optPBE-vdW run on Bi₂Sn₄Cu₅Au [P3m1], Si replacing Bi (Si_Bi) (next to 6 Cu), 1/6 substitution finished: DOS within ~0.4 eV of EF = 0.412 states/eV per atom
EAM (force field) run on Ni5Cu6 [C2/m] finished: average volume per atom = 11 Å³ per atom
r2SCAN run on Ga₅InP₆ [Pmm2], neutral antisite P on the Ga sublattice (P_Ga) (site 3 of 3), relative to the pure elements, supercell of 24 atoms finished: formation energy = 3.1 eV
HSE06 run on V₅Ti [C2/m] finished: DOS within ~0.4 eV of EF = 1.093 states/eV per atom
PBEsol run on Ru₂SrBaO₆ [I-42m] finished: softest optical mode frequency at q = 0 (negative if unstable) = -35.58 1/cm
r2SCAN run on SnGeSi₄ [I-4m2] finished: a-axis length = 3.995 Å, c = 17.08 Å
r2SCAN run on GaZr₃Hf₃Sb₂ [P-62m] finished: DOS within ~0.2 eV of EF = 0.333 states/eV per atom
MACE-MPA-0 (machine-learned potential) run on MgZnSiGeO6 [Cm] finished: maximum zone-centre phonon frequency ω_max of the modelled cell = 733.7 1/cm